We ran SevenNet-0 (machine-learned potential) on Sc₄Se₃Te₃ [R3̄m] (remark: doubtful: it includes the strain energy of another functional's geometry) and found that its formation energy is -1.5 eV/atom.

We ran CHGNet 0.3.0 (machine-learned potential) on NaCl-type SnSe ((111) biaxial strain, ε = +0.75%) and found that its energy relative to the unstrained cell is 0.096 meV/atom and its mean in-plane stress, positive in tension is 0.065 GPa.

When Ga₂Zn₂YNa [P3̄m1] is calculated with SevenNet-l3i5 (machine-learned potential), the elastic constant C44 is 10.12 GPa, the Poisson's ratio (Hill average) is 0.281, the longitudinal speed of sound in a polycrystal is 3.371 km/s, the transverse speed of sound in a polycrystal is 1.861 km/s and the elastic Debye temperature is 222.0 K.

When AgAlSnO4 [I-4] is calculated with MACE-MPA-0 (machine-learned potential), the formation energy is -1.8 eV/atom.

When Nb₂NiLaO₇F [P4/mmm] is calculated with MS-PBEl, the net magnetic moment is 0.2 μB/atom.

We ran PBEsol on Pd₃Fe₂Mn₂ [Imm2] (+4.5% [100]/[010] shear strain) (remark: doubtful) and found that its net magnetic moment is 0.1 μB/atom.

We ran r2SCAN on Sc₂OS₂ [P4/nmm] ((001) biaxial strain, ε = +3.6%) and found that its lattice constant a is 3.761 Å, its lattice constant c is 12.82 Å, its density is 3.113 g/cm³, its mean distance to the nearest neighbour is 2.319 Å, its shortest distance from S to its first shell of neighbours is 2.342 Å and its longest distance from S to its first shell of neighbours is 2.748 Å.

When Sc₂SbS [R3̄m] is calculated with WC (remark: doubtful: it includes the strain energy of another functional's geometry), the formation energy is -1.5 eV/atom.